Calculations on Cd4SSeTe2 [Pm] with DFT-PBEsol yield a shortest center-to-vertex distance in the S coordination polyhedron of 2.521 Å and a largest S–ligand distance in the first coordination shell of 2.601 Å.
Calculations on PtHfS2Se2 [Pm] with PBE+D3(BJ) yield a shortest center-to-vertex distance in the S coordination polyhedron of 2.414 Å and a largest S–ligand distance in the first coordination shell of 2.579 Å.
With PBE+D3(BJ), we obtain for ReMoS3Se [Pm] a shortest center-to-vertex distance in the S coordination polyhedron of 2.369 Å and a largest S–ligand distance in the first coordination shell of 2.451 Å.
Calculations on Zn4S3Te [Cm] with DFT-PBE yield a shortest center-to-vertex distance in the S coordination polyhedron of 2.355 Å and a largest S–ligand distance in the first coordination shell of 2.441 Å.
With DFT-PBEsol, we obtain for CuGaSTe [R3m] (-2% uniaxial strain along [0001]) (remark: doubtful) a shortest center-to-vertex distance in the S coordination polyhedron of 2.201 Å.
Calculations on ScGaS3 [P3m1] (at 1.5 GPa) with PBE+D3(BJ) (remark: doubtful) yield a shortest center-to-vertex distance in the S coordination polyhedron of 2.216 Å.
With DFT-PBE, we obtain for Pb6SeS5 [C2/m] a shortest center-to-vertex distance in the S coordination polyhedron of 2.966 Å and a largest S–ligand distance in the first coordination shell of 3.035 Å.
Calculations on SnMo2TiS8 [C2/m] with DFT-r2SCAN yield a shortest center-to-vertex distance in the S coordination polyhedron of 2.405 Å and a largest S–ligand distance in the first coordination shell of 2.613 Å.
Calculations on AuCu2AsSe3S [Cm] with DFT-PBE yield a shortest center-to-vertex distance in the S coordination polyhedron of 2.281 Å and a largest S–ligand distance in the first coordination shell of 2.485 Å.
Calculations on TaVS5 [Pm] with DFT-PBEsol yield a shortest center-to-vertex distance in the S coordination polyhedron of 2.200 Å and a largest S–ligand distance in the first coordination shell of 2.380 Å.
Calculations on ReW3S2Se6 [Pm] with PBE+D3(BJ) yield a shortest center-to-vertex distance in the S coordination polyhedron of 2.414 Å and a largest S–ligand distance in the first coordination shell of 2.419 Å.
With PBE+D3(BJ), we obtain for SnSSe [C2/m] a shortest center-to-vertex distance in the S coordination polyhedron of 2.597 Å and a largest S–ligand distance in the first coordination shell of 2.613 Å.